Compound; Symmetry; Case; Functional; Electron work function [eV]
ZrIr; Pm-3m; (111) surface, ending in half a plane of Zr over Ir; r2SCAN meta-GGA; 3.25
G-phase Nb6Ni16Si7 (110) surface; -; outermost layer Nb2Ni8Si3, subsurface 2 Ni; r2SCAN meta-GGA; 4.60
Ho5Mg24; I-43m; (100) surface, ending in 2 Mg over 4 Mg; r2SCAN meta-GGA; 3.38
Ce3Ni2B2N3; I4/mmm; (001) surface, ending in N over Ce; r2SCAN meta-GGA; 2.17